[hybrid DFT (HSE06)] quartz (SiO₂) (P3₂21, No. 154), B–N defect pair (B_Si–N_O) (remark: B_Si–N_O(+2) has rearranged away from the named sites; the host may rearrange around B_Si–N_O(+2)): charge-state transition level (2+/+) referenced to the VBM = 0.17 eV, charge-state transition level (2+/+) under the CBM = 7.62 eV
[DD-RSH-CAM] KNaTe (Pnma, No. 62), interstitial H atom (Hᵢ): charge-state transition level (+/-) referenced to the VBM = 2.21 eV, charge-state transition level (+/-) under the CBM = 1.59 eV
[r²SCAN with HSE06 band edges] SrLaGaO4 (I4mm), La vacancy: charge-state transition level (+/0) referenced to the VBM = 0.87 eV, donor ionization energy (+/0) = 3.91 eV, charge-state transition level (2-/3-) referenced to the VBM = 1.63 eV, charge-state transition level (2-/3-) under the CBM = 3.15 eV
[r²SCAN with HSE06 band edges] elpasolite Cs₂NaScF₆ (Fm3̄m, No. 225), Na-site vacancy (V_Na) (remark: further charges may be stable): acceptor ionization energy (0/-) = 2.16 eV, charge-state transition level (0/-) under the CBM = 7.28 eV
[hybrid DFT (HSE06)] LiBO₂ (I4̄2d, No. 122), substitutional Gd impurity at the Li site (Gd_Li) (remark: 4f levels left out): charge-state transition level (2+/0) referenced to the VBM = 6.36 eV, charge-state transition level (2+/0) under the CBM = 2.85 eV, acceptor ionization energy (0/-) = 7.67 eV, charge-state transition level (0/-) under the CBM = 1.54 eV, charge-state transition level (-/2-) referenced to the VBM = 8.19 eV, charge-state transition level (-/2-) under the CBM = 1.02 eV
[hybrid DFT (HSE06)] La₆MoO₁₂ (R3̄, No. 148), La-site vacancy (V_La): charge-state transition level (3+/2+) referenced to the VBM = 0.90 eV, charge-state transition level (3+/2+) under the CBM = 2.83 eV, charge-state transition level (0/3-) referenced to the VBM = 1.62 eV, charge-state transition level (0/3-) under the CBM = 2.11 eV
[DD-RSH-CAM] Os₂Si₃ (Pbcn, No. 60), substitutional In impurity at the Si site (In_Si), Wyckoff 8d, x = 0.13, y = 0.4, z = 0.4: acceptor ionization energy (0/-) = 0.00 eV, charge-state transition level (0/-) under the CBM = 1.17 eV
[r²SCAN with HSE06 band edges] BiTeO₄ (C2, No. 5), O-site vacancy (V_O), Wyck. 4c, x/a = 0.1, y/b = 0.3, z/c = 0.36 (remark: further charges may be stable): charge-state transition level (2+/0) referenced to the VBM = 1.59 eV, charge-state transition level (2+/0) under the CBM = 2.15 eV